clean AlN(10-10), surface N atom (bonded to 3 Al, and to Al of the adsorbate; 0.2 Å above the adsorbate-free surface's top heavy atom; one of 2 alike) beside reacted AlMe2Cl (split into CH3AlCl (on Al and N) and CH3 (on Al)), θ = 1.08 nm⁻² / PBEsol ΔSCF on r2SCAN+rVV10 geometries (remark: its lab check passed, but had no case like this; other products may be lower) / N 1s XPS binding energy referred to the vacuum level of the surface before adsorption and calibrated to a single measured peak: 401.51 eV / N 1s binding energy shift relative to the substrate peak: 0.15 eV